DFT results

When ScAlF6 in No. 225 is calculated with DFT-PBEsol (remark: doubtful), the direction-averaged hole mass mh (harmonic mean) is 2.954 m_e.

When Na4Zr2Se3S3 in No. 8 is calculated with DFT-PBEsol, the direction-averaged hole mass mh (harmonic mean) is 0.657 m_e, the Hill-averaged shear modulus GH is 15.27 GPa, the E_VRH is 40.32 GPa, the Poisson's ratio from the Hill-averaged bulk and shear moduli is 0.320 and the vL (polycrystal) is 3.982 km/s.

When Be3Hg2Se3Te2 in Cm is calculated with DFT-r2SCAN, the direction-averaged hole mass mh (harmonic mean) is 0.508 m_e, the Hill-averaged shear modulus GH is 27.27 GPa, the E_VRH is 70.32 GPa, the Poisson's ratio from the Hill-averaged bulk and shear moduli is 0.290 and the vL (polycrystal) is 3.768 km/s.

We ran DFT-r2SCAN on RbLiCdSeS in No. 20 and found that its direction-averaged hole mass mh (harmonic mean) is 0.780 m_e, its highest Gamma-point phonon wavenumber of the calculated cell is 352.8 1/cm and its energy of mixing ΔE_mix (reference states: RbLiCdS2 and RbLiCdSe2, both in space group I-4m2) is 2.712 meV atom⁻¹.

We ran r2SCAN+rVV10+SOC on MgHg2ZnTe4 in P-4m2 and found that its direction-averaged hole mass mh (harmonic mean) is 0.117 m_e.

When Mg2Zn2SnSiO8 in C2/m is calculated with HSE12 (remark: doubtful), the direction-averaged hole mass mh (harmonic mean) is 1.440 m_e.

When Li2TiTeO6 in No. 146 is calculated with DFT-PBEsol, the direction-averaged hole mass mh (harmonic mean) is 3.298 m_e, the Hill-averaged shear modulus GH is 35.15 GPa, the E_VRH is 92.59 GPa, the elastic tensor component C11 is 222.2 GPa, the elastic tensor component C12 is 103.7 GPa and the elastic tensor component C13 is 19.82 GPa.

When Ba4N2HCl in R-3m is calculated with DFT-r2SCAN, the direction-averaged hole mass mh (harmonic mean) is 1.586 m_e.